First-principles data

Compound  Theory  Calculated E_gap [eV]
Ruddlesden–Popper V3Sr4O10  r2SCAN  0.00